{"compound": "Hf at the Mo Σ3 (111) symmetric tilt GB with [1-10] tilt axis (bcc)", "system": "Mo substitutional site, 1.9 Å off the boundary plane, 1 solute/0.69 nm²", "method": "r²SCAN", "remark": "this method missed its lab check", "ΔE_seg (bulk Mo substitutional reference, negative = exothermic segregation) [eV]": -0.39}